Calculated properties

r2SCAN predicts that the [1-100] symmetric tilt grain boundary with boundary plane (11-21) in hcp Ti (remark: a lower structure may exist) has a minimum Ti-Ti distance of 2.73 Å.